DFT results

monoclinic B4N3P in Cm, O at the N position (site 2 of 3), 1 in 15 by PBE -> density of states within about 0.4 eV of the Fermi energy 0.177 states/eV per atom
tetragonal ordered W0.6Mo0.4 in I4/mmm, Ta at the Mo position, 1 in 10 by r2SCAN -> density of states within about 0.4 eV of the Fermi energy 0.443 states/eV per atom